Computed values

| Formula | Space group | System | Method | Remark | Result |
|---|---|---|---|---|---|
| In1 Ni1 Y2 (110) | P4/mmm, no. 123 | thickness t = 12.0 Å | PBEsol | - | density of states within about 0.2 eV of the Fermi level 0.697 states/eV per atom |
| Ga1 Ge1 Ru4 Zn2 | P4/mmm, no. 123 | aluminum replacing germanium (Al_Ge), 1 out of 4 | r2SCAN+D3(BJ) | - | density of states within about 0.4 eV of the Fermi level 0.991 states/eV per atom |
| As1 Sn1 Te3 | - | phosphorus replacing arsenic (P_As) in a sheet, 1 out of 7 | r2SCAN+SOC | doubtful: it includes the strain energy of another functional's geometry | substitution energy 0.34 eV |
| BaAl4 | I4/mmm | In substituting for Al (5-fold site), under -1.5% of biaxial strain in the (001) plane, 1 in 20 | r2SCAN+D4 | doubtful: it includes the strain energy of another functional's geometry | substitution energy -0.15 eV |